Simulation summary

DD-r2SCANH with spin-orbit coupling predicts that Cu2InAlSeS3 in P1 has a calculated bandgap energy of 1.99 eV. HSE06 hybrid DFT gives Hf8Ti15OsO48 (hafnium titanium osmium oxide) in P1 a calculated bandgap energy of 1.99 eV. r2SCAN+rVV10 predicts that Ba7Pt5 in C2/m has a calculated bandgap energy of 0.00 eV. HSE06 hybrid DFT predicts that Al16O64Si16SnSr7 in P-3 has a calculated bandgap energy of 5.82 eV. HSE06 hybrid DFT gives sodium thiocyanate in Pnma a calculated bandgap energy of 5.28 eV. r2SCAN meta-GGA gives C26Nb13OV26 in R3 (spin-restricted) a calculated bandgap energy of 0.00 eV. HSE06 hybrid DFT predicts that AuO12S4Zn15 in Cm has a calculated bandgap energy of 1.26 eV. r2SCAN+rVV10 gives Ag24PtP7Te32 in P1 a calculated bandgap energy of 0.00 eV. DD-r2SCANH with spin-orbit coupling gives Sr2Sc2O5 in C2/m a calculated bandgap energy of 6.47 eV. HSE06 hybrid DFT gives KYMnWO6 in P21 a calculated bandgap energy of 3.36 eV. HSE06 hybrid DFT predicts that Gd7BiNb8O32 (gadolinium bismuth niobium oxide) in C2 has a calculated bandgap energy of 4.70 eV. r2SCAN meta-GGA gives ordered Sn0.5Ge0.5O2 in P21/c a calculated bandgap energy of 1.92 eV. r2SCAN meta-GGA gives the Ta-Sn compound Ta13Sn3 in Amm2 a calculated bandgap energy of 0.00 eV. HSE06+D3 gives ordered Cd0.2Zn0.8O in I-4 a calculated bandgap energy of 2.01 eV. HSE06 hybrid DFT predicts that Ca2La2MgO12Ti3 in P1 has a calculated bandgap energy of 3.97 eV. r2SCANh gives AsMg32Si15 in Im-3m a calculated bandgap energy of 0.00 eV. DD-r2SCANH with spin-orbit coupling predicts that GaSe2 (gallium selenide) in P-1 has a calculated bandgap energy of 1.60 eV. HSE06 hybrid DFT predicts that AgGa7O28Si8 in P1 has a calculated bandgap energy of 1.79 eV. r2SCAN+rVV10 gives C2LiN4Sc in Pbcn a calculated bandgap energy of 3.19 eV. r2SCAN meta-GGA gives Mo36CuGa18C18 (molybdenum copper gallium carbide) in Amm2 (spin-restricted) a calculated bandgap energy of 0.00 eV. r2SCAN meta-GGA gives Ba2CaMoO6 (barium calcium molybdenum oxide) in Fm-3m a calculated bandgap energy of 2.49 eV. r2SCAN meta-GGA predicts that Sr5NiNb36O96 (strontium nickel niobium oxide) in Pm has a calculated bandgap energy of 2.30 eV. HSE06 hybrid DFT predicts that KHf2N3 (potassium hafnium nitride) in Cmcm has a calculated bandgap energy of 1.74 eV. GW (G0W0 from r2SCAN) predicts that orthorhombic InS in Pnnm (start: r²SCAN) has a calculated bandgap energy of 1.95 eV. In the lab, it shows a band gap of 1.9 eV (orthorhombic).